Crystal & Space group & System & Method & Remark & Result \\
\hline
CaLa4Te5 & I4/mmm & (001) surface, 16.0 Å film & HISS & - & work function 2.95 eV \\
LaCo2BP & I4mm & neutral P-on-B antisite, 25-atom cell, from the pure elements & r²SCAN-L & doubtful: it includes the strain energy of another functional's geometry & formation energy -1.00 eV \\